Computed values

crystal; system; method; remark; lowest eigenvalue of ε(0); intermediate principal component of the diagonalized static dielectric tensor; static dielectric constant εs (largest principal component)
perovskite phase of CaTiO₃; (001) film at +2% biaxial strain, space group Pmn21, pseudocubic axes a ≤ b, single domain at 0 K and fixed strain; DFT (PBEsol); "the same calculation in r2SCAN+rVV10 missed its lab check; the cell is polar, so this may be a frozen ferroelectric's response; r2SCAN+rVV10 overestimates undoped CaTiO3's permittivity"; 51.4; 71.0; 82.4
(111)-oriented rock-salt MgO/BeO superlattice; 3 and 1 cation planes in turn, stress-free, space group C2/m, pseudocubic axes a ≤ b ≤ c, single domain at 0 K and fixed strain; r2SCAN+rVV10 with PBEsol's Born charges and ε∞; "not checked against measurements; the rock-salt cell is probably only metastable; r2SCAN+rVV10 misses the rise in permittivity seen in real (Be,Mg)O films"; 8.41; 11.3; 12.9
Mg-doped rutile TiO₂ with 1 Mg replacing Ti and 1 O vacancy per 8 formula units; lowest arrangement found, (110) film clamped to the lattice of RuO2, space group P1, the ideal rutile cell's axes a ≤ b, single domain at 0 K and fixed strain; DFT-LDA; "the same calculation in r2SCAN+rVV10 missed its lab check; for one orientation of the dopants; the cell is polar, so this may be a frozen ferroelectric's response; undoped rutile TiO2 comes out much too soft"; 58.6; 80.7; 158
Ca₂TiO₄ member of the Ruddlesden-Popper homologous series; stress-free, space group Pbca, the ideal Ruddlesden-Popper cell's axes a ≤ b, single domain at 0 K and fixed strain; r2SCAN+rVV10 with PBEsol's Born charges and ε∞; this method missed its lab check; 18.1; 61.6; 85.3
rutile TiO2 with 2 Sc for Ti and 1 O vacancy in 8 formula units; lowest arrangement found, (110) film at +2% biaxial strain, space group Imm2, the ideal rutile cell's axes a ≤ b, single domain at 0 K and fixed strain; DFT-LDA; "the same calculation in r2SCAN+rVV10 missed its lab check; functionals disagree on whether it's polar; for one orientation of the dopants; undoped rutile TiO2 comes out much too soft"; 25.0; 55.7; 176
Hf-substituted anatase TiO₂ (1 Hf on Ti sites per 8 formula units); (001) film at +2% biaxial strain, space group P2, the ideal anatase cell's axes a ≤ b, single domain at 0 K and fixed strain; r2SCAN+rVV10 with PBEsol's Born charges and ε∞; "this method missed its lab check; the cell is polar, so this may be a frozen ferroelectric's response"; 27.7; 80.3; 94.4
anatase TiO₂ supercell of 8 formula units with 1 In and 1 Sb substituting for Ti; lowest arrangement found, stress-free, space group P1, the ideal anatase cell's axes a ≤ b, single domain at 0 K and fixed strain; r2SCAN+rVV10 with PBEsol's Born charges and ε∞; "this method missed its lab check; the cell is polar, so this may be a frozen ferroelectric's response"; 21.2; 56.8; 67.0
rutile TiO₂; (110) film at +2% biaxial strain, space group Ima2, the ideal rutile cell's axes a ≤ b, single domain at 0 K and fixed strain; DFT-LDA; "the same calculation in r2SCAN+rVV10 missed its lab check; functionals disagree on how polar it is; the cell is polar, so this may be a frozen ferroelectric's response; undoped rutile TiO2 comes out much too soft"; 114; 172; 2340
perovskite phase of SrSnO₃; (111) film at +2% biaxial strain, space group P21/c, pseudocubic axes a ≤ b ≤ c, single domain at 0 K and fixed strain; r2SCAN+rVV10 with PBEsol's Born charges and ε∞; not checked against measurements; 15.3; 17.9; 18.1
perovskite phase of BaTiO₃; (001) film at 0% biaxial strain, space group R3m, pseudocubic axes a ≤ b, single domain at 0 K and fixed strain; DFT-LDA; "the same calculation in r2SCAN+rVV10 missed its lab check; the cell is polar, so this may be a frozen ferroelectric's response"; 53.9; 108; 108
rutile-structured TiO₂ with Ti-site Si substitution (1 in 8 f.u.); (101) film clamped to the lattice of RuO2, space group P-1, the ideal rutile cell's axes, single domain at 0 K and fixed strain; r2SCAN+rVV10 with PBEsol's Born charges and ε∞; "this method missed its lab check; undoped rutile TiO2 comes out much too soft"; 77.4; 91.9; 117
perovskite PbTiO3; (001) film at +1% biaxial strain, space group Amm2, pseudocubic axes a ≤ b, single domain at 0 K and fixed strain; r2SCAN+rVV10 with PBEsol's Born charges and ε∞; "this method missed its lab check; the cell is polar, so this may be a frozen ferroelectric's response"; 29.2; 181; 464